Calculated properties

Task: estimate the r2SCAN+rVV10//rev-vdW-DF2 result for CH₃NC(CH₂)NCH₃ adsorbed on Si-terminated IrSi(011) (axes b < a < c) (remark: the same calculation in rev-vdW-DF2 missed its lab check).
Answer: reaction energy to form it from the gases CH₄, NH₃ and H₂ 3.79 eV